Simulation summary

At the LAK on r2SCAN geometries level, a Ga atom (bonded to 4 O at 1.84 to 1.88 Å) in non-crystalline InGaZnO4 (defect-free, melt-quenched sample 2) (remark: such values missed their lab check; a learned potential made the glass) shows a nuclear quadrupole coupling constant C_Q of ⁷¹Ga of -15.1 MHz.